Computed values

crystal; symmetry; system; expt.; theory; remark; result
Hg3SeTe2; P3m1; -; -; Stillinger-Weber (force field); -; bulk modulus 45 GPa
GeSi3C3Sn; P3m1, trigonal; -; -; rev-vdW-DF2; -; "lattice constant a 3.218 Å; lattice constant c 25.40 Å; density 4.544 g/cm³; mean distance to the nearest neighbour 2.002 Å; shortest distance from Sn to its first shell of neighbours 2.052 Å; longest distance from Sn to its first shell of neighbours 2.270 Å"
CdSc2Si2O8; P-3c1; -; -; DFT-PBE; doubtful; hole mass (harmonic mean over directions) 3.140 m_e
SnSi2O6; C222; at 12 GPa; -; DFT-PBE; -; hole mass (harmonic mean over directions) 1.426 m_e
rock-salt SrO; -; at 6 GPa; SrO (Fm-3m) at ambient pressure: band gap = 6.0 eV; GW (G0W0 from PBE); -; calculated band gap 4.91 eV
PtSSe; P-6m2, hexagonal; -; -; PBE+D3(BJ); -; density of states within about 0.2 eV of the Fermi level 0.578 states/eV per atom
MoW4N5; Cm, monoclinic; -1% uniaxial strain along [100]; -; DFT-PBE; -; "lattice constant a 12.48 Å; lattice constant b 2.877 Å; lattice constant c 5.797 Å; density 14.50 g/cm³; mean distance to the nearest neighbour 2.169 Å; shortest distance from W to its first shell of neighbours 2.142 Å"
Rh3Ir3HfAs4; Amm2, orthorhombic; +1% biaxial strain in the (100) plane; -; DFT (r2SCAN); -; density of states within about 0.4 eV of the Fermi level 0.480 states/eV per atom
LaBiAl2O6; P4/mmm; -; -; MACE-MPA-0 (machine-learned potential); without LO-TO splitting; highest zone-center phonon frequency 650 cm⁻¹
Mn2SiO4; Fd-3m, cubic; -; -; DFT-PBEsol; "not the ground state; doubtful"; "density of states within about 0.4 eV of the Fermi level 0.247 states/eV per atom; spin polarisation near the Fermi level 46.36 %"
wurtzite CdS; -; -; band gap = 2.4 eV (295 K); rSCAN; -; calculated smallest direct gap 1.495 eV
NaNCO; R3m, rhombohedral; +2.4% uniaxial strain along [0001], other dimensions held; -; PBE0; -; calculated band gap 6.56 eV
GeSSe; Cc, monoclinic; -3% uniaxial strain along [001], other dimensions held; -; hybrid DFT (HSE06); -; calculated band gap 2.80 eV
SnCdF6; R-3, rhombohedral; -; -; DFT-PBE; -; mean electron effective mass 0.54 electron masses
Al2PAs; P3m1, trigonal; -; -; SevenNet-0 (machine-learned potential); -; "shear modulus (Hill average) 35.69 GPa; Young's modulus (Hill average) 93.22 GPa; elastic constant C11 132.9 GPa; elastic constant C12 56.49 GPa; elastic constant C13 50.22 GPa; elastic constant C33 140.9 GPa"
α-quartz SiO2; P3221, trigonal; -; -; PET-OMAD-S (machine-learned potential); -; energy relative to the P212121 structure 0.49 meV/atom
B2 AuLi; -; +2.4% shear strain between [001] and [110]; -; DFT-PBEsol; -; "density of states within about 0.2 eV of the Fermi level 0.243 states/eV per atom; mean Fermi velocity 11.14 10⁵ m/s; energy relative to the unstrained cell 1.323 meV/atom; shear stress 1.210 GPa"
rock-salt AgCl; Fm-3m; -1% biaxial strain in the (111) plane; "unstrained AgCl (cerargyrite, Fm-3m): density = 5.56 g/cm³ (given as specific gravity); unstrained AgCl (rock salt, Fm-3m): a = 5.545 Å (293 K)"; DFT-PBE; -; "lattice constant a 5.597 Å; density 5.433 g/cm³; mean distance to the nearest neighbour 2.798 Å; shortest distance from Ag to its first shell of neighbours 2.798 Å; longest distance from Ag to its first shell of neighbours 2.798 Å; strain normal to the (111) plane 1.498 %"
TaMnSe2Te2; P-6m2, hexagonal; -; -; rVV10; not the ground state; net magnetic moment 0.45 μB per atom
RbCs5Cl6; P2/m, monoclinic; -; -; DFT-PBE; -; "shear modulus (Hill average) 7.89 GPa; Young's modulus (Hill average) 20.18 GPa"
SrCsBr3; Pnma, orthorhombic; +3% biaxial strain in the (001) plane; -; PBE0@PBE; -; calculated band gap 6.26 eV
PtSn3Se8; P-3m1, trigonal; +2% biaxial strain in the (0001) plane; -; rev-vdW-DF2; -; strain normal to the (0001) plane -2.968 %
WNb4Si; P4/mcc, tetragonal; -; -; DFT-PBE; -; density of states within about 0.4 eV of the Fermi level 1.056 states/eV per atom
Zn2SSe; P3m1, trigonal; -; -; PBEsol+D3(BJ); -; calculated smallest direct gap 1.846 eV